Simulation summary

Within rev-vdW-DF2//r2SCAN+rVV10, the reaction O-H* + HBpin → O-B(pin)* + H2 (HBpin = pinacolborane) on amorphous SiO2 with 4.1 OH per 100 Å² of surface (simulation cell cross-section 1.45 nm²) (remark: r2SCAN+rVV10 missed its lab check on barriers; one patch of a glass that a learned potential made; the slab has a lower form) is found to have a transition-state energy relative to the adsorbed state of 1.31 eV and an E_TS relative to the separated reactants of 0.33 eV.
Within PBEsol, substitutional Rh on the Mo site at the 1/2⟨111⟩ edge dislocation in cubic Mo (space group Im-3m, no. 229) (1/2⟨111⟩(110) slip system, dislocation line along ⟨112⟩, one defect every 7.7 Å along the dislocation) is found to have a Rh nearest-neighbour distance at the dislocation core of 2.48 Å, a Löwdin charge on Rh at the dislocation core of 0.17 e, a core-centre distance of the minimum-energy site of 0.8 Å and an excess Voronoi cell volume at its preferred segregation site in the solute-free core of -3.3 %.